Computed values

Sn3Pb3SSe5 (space group P3m1) was studied in r2SCAN, where its cell length a equals 4.281 angstrom and its lattice constant c equals 21.24 angstrom.

the (10-10) Zn2AgAu2Sr surface (space group P-3m1) (d_slab = 3.9 Å) was studied in PBEsol, where its specific surface energy equals 1.08 J/m^2.

the (100) AlGaAu2Ba surface (space group P4/nmm) (d_slab = 6.9 Å) was studied in r2SCAN+SOC (remark: doubtful), where its mean density of states in a window of roughly ±0.2 eV centred on E_F equals 0.562 states/eV per atom.

Ta substituting for Nb in Zr3NbCu2 (space group P4/mmm) (1 in 4) was studied in r2SCAN (remark: doubtful: the k-mesh, or the interpolation on it, may be too coarse), where its cell length a equals 3.231 angstrom, its lattice constant c equals 10.60 angstrom and its mean dopant–neighbour distance over the 14 closest atoms equals 3.138 angstrom.

Within r2SCAN, the point defect La_{Ta} in M-type yttrium tantalate (site fraction 1/8) is found to have a total magnetization of the cell of 2 μ_B and a largest on-site spin moment of 0.581 μ_B.

The point defect V_{Fe}^× in FeRbSe2 (space group C2/c) (supercell size: 32 atoms, reference: pure elements) was studied in HSE06 (remark: doubtful: it includes the strain energy of another functional's geometry), where its formation enthalpy equals 4.13 eV.

Within MACE-MPA-0 (machine-learned potential), Al4Ag6Ni5Cu (space group Fmm2) is found to have an isotropic aggregate V_S of 2.085 km/s and a Debye temperature from elastic wave velocities of 287.7 K.

Within r2SCAN, the point defect V_{La}^× (site 1 of 2) in ZnLa3O6 (space group Cmc21) (40-atom supercell) is found to have a mean density of states in a window of roughly ±0.4 eV centred on E_F of 0.892 states/eV per atom.

Within HSE03, the (110) Ag2ScY3 surface (space group P4/mmm) (d_slab = 5.0 Å) (remark: doubtful: it includes the strain energy of another functional's geometry) is found to have a specific surface energy of 0.93 J/m^2.

Within r2SCAN-L, the point defect V_{Mo}^× (next to 2 S and 4 Se) in Mo3NbS3Se5 (space group Cm) (24-atom supercell) is found to have a mean density of states in a window of roughly ±0.4 eV centred on E_F of 0.490 states/eV per atom.

Within PBEsol, WRb2ClI4Br (space group I4mm) is found to have a heat of formation of -1.00 eV per atom.

Within HSE06, a (101) slab of Sr6Sb3O2 (~15 Å thick, indexed on the ordered crystal's axes) is found to have a WF of 3.19 eV.